crystal & symmetry & system & theory & remark & result \\
\hline
gaseous WH2Cl⁺ & - & triplet, cation of: chlorodihydridotungsten & r²SCAN-D4//ωB97X-D3(BJ) & the singlet is spin-contaminated, so the true gap is probably about twice this & singlet–triplet electronic energy gap (E$_S$ − E$_T$) 0.26 eV \\
orthorhombic HfO$_2$ & Pca2$_1$ & vacancy on the O sublattice paired with a vacancy on the O sublattice ($\mathrm{V_{O}}$–$\mathrm{V_{O}}$), charge -1, spin 1/2, on the O site with 4 Hf at a mean 2.18 Å and the O site with 4 Hf at a mean 2.18 Å, about C1 symmetry, nucleus: Hf with 7 O at 2.03 to 2.26 Å, 3.48 Å from the atom with the most spin & DFT-HSE06 & this charge is never the stable one; the electron may be partly the host's own & site spin magnetisation (Voronoi-cell integration) 0.010 electrons; N$_d$↑ − N$_d$↓ in the atom's PAW sphere 0.009 electrons \\
substrate-free Hf$_{0.5}$Zr$_{0.5}$O$_2$ film with a thickness of 6 cation layers, cut parallel to the (001) plane of the polar Pca21 crystal & - & bulk P$_s$ along c, interleaved Hf and Zr atomic layers, nothing adsorbed, faces named from the direction of P$_s$ as cut & r²SCAN+rVV10 & not checked against measurements; the film left that phase as it relaxed, and what it became depends on the search & excess stress per surface in the direction of the 5.04 Å cell edge (positive values tensile) 0.10 N/m; excess stress per surface transverse to the 5.04 Å cell edge (positive values tensile) 6.23 N/m; absolute excess shear stress per surface along the 5.04 Å lattice vector 4.83 N/m \\
m-ZrO$_2$(001) surface hydroxylated with 7.5 bridge-bonded OH per nm² & - & reaction O-H* + ZrCp(NMe2)3 → O-Zr(C5H5)(NMe2)2* + HNMe2 (first ligand exchange), surface cell area 1.07 nm² & r²SCAN+rVV10 & - & Bader partial charge of the reacting hydrogen atom at the transition state 0.56 e; Bader partial charge of the reacting zirconium atom at the transition state 2.38 e; Bader partial charge of the reacting nitrogen atom at the transition state -1.21 e \\
clean Si(100)-p(2×2) with buckled dimers & - & Cl atom (in Cl5Si2; bonded to Si; Cl-Si 2.07 Å; one of 4 alike) of reacted Si2Cl6 (split into Cl5Si2 (on Si) and Cl (on Si)), adsorption density 0.85 nm⁻² & r²SCAN+rVV10 & other products may be lower & height along the surface normal, measured from the adsorbate-free slab's topmost heavy atom 1.6 angstrom \\
cadmoselite (CdSe) & - & Zr substituting for Cd ($\mathrm{Zr_{Cd}}$), chemical potentials referenced to the elemental phases & r²SCAN+rVV10 with HSE06 band edges & not checked against measurements & defect formation energy with E$_F$ halfway between the VBM and CBM -1.51 eV; lowest-formation-energy charge state at midgap 2 e \\
adsorbed Ru6 cluster on otherwise adsorbate-free wurtzite ZnO(10$\bar{1}$0) & - & most stable structure that is 3D or stands on the surface & r²SCAN+rVV10 & - & min. d(Ru–Ru), intracluster 2.22 angstrom; minimum distance to surface O atoms 2.14 angstrom; total Bader charge of the cluster 0.92 e; sum of the Hirshfeld spin moments of the cluster atoms 1.2 μ_B; cluster adhesion energy referenced to the unrelaxed gas-phase cluster in its supported shape (positive means bound) 7.21 eV \\
amorphous oxide with a metal composition of In:Ga:Zn = 5:1:3 & - & O atom (bonded to 2 In, 1 Ga and 1 Zn; 3.31 Å from the defect) at an O vacancy holding two H (charge 0; as two H on metals; the missing O was bonded to 3 In and 1 Ga; nearest metals Ga at 1.9 Å, In at 2.3 Å, In at 2.3 Å, In at 2.4 Å and In at 3.5 Å) & DFT-r2SCAN & not checked against measurements; a learned potential made the glass; with the core hole its sign may differ & initial-state chemical shift of the O 1s binding energy from its mean in the defect-free film 0.01 eV; O 1s binding energy shift in the initial-state approximation, relative to the same atom without the defect 0.03 eV \\
gaseous HfI(NMe2)3 & - & name: tris(dimethylamido)iodohafnium & r²SCAN-D4//ωB97X-D3(BJ) & not checked against measurements & vertical ionization energy 7.41 eV; adiabatic IE 7.19 eV \\
gaseous ReI4 & - & name: rhenium tetraiodide & binary-encounter-Bethe (BEB) theory on Hartree-Fock orbitals with an ωB97M-V threshold & not checked against measurements; its ionization threshold is unsure; Hartree-Fock's electronic state may differ from DFT's & total electron ionization (EI) cross-section maximum 24.3 Å²; electron energy at the peak of the ionisation cross section 56 eV \\
Ba-doped SrTiO$_3$ perovskite (1 Ba replacing Sr per 4 f.u.) & - & (001) film at 0% biaxial strain, space group Pm, pseudocubic axes a ≤ b, single domain at 0 K and fixed strain & DFT-PBEsol & the same calculation in r2SCAN+rVV10 missed its lab check; for one orientation of the dopants; seems to include a switch that may be irreversible; the cell is polar, so this may be a frozen ferroelectric's response; omits the quantum motion that keeps real SrTiO3 non-polar & out-of-plane dielectric constant between fields of ±1 MV/cm 267; through-thickness polarization induced by a 1 MV/cm field (polarity with the weaker response) 9.69 μC/cm2; energy density ∫E dP on charging to 1 MV/cm in the stiffer of the two out-of-plane directions 4.06 J/cm³ \\
O vacancy close to the interface between Al$_2$O$_3$ and the cation-terminated (001) surface of In$_{0.5}$Ga$_{0.5}$As & - & 0.1 Å into the In0.5Ga0.5As from interface 1, the upper cation-terminated (001) face of In0.5Ga0.5As against Al2O3, total charge 0, reaction: the O vacancy + H2 → 2 H on its cations & r²SCAN+rVV10 & one path at one site in one model; an end point may not be fully relaxed; not checked against measurements & forward energy barrier 1.98 eV \\